* ZrSnO4(001) surface (C2/c), 7.6 Å thick film: r2SCAN+rVV10 calculated smallest direct gap 3.102 eV
* wolframite-type MgWO4 (P2/c), Na substituting for Mg, 1 in 4: vdW-DF2 (remark: doubtful: it includes the strain energy of another functional's geometry) substitution energy 4.26 eV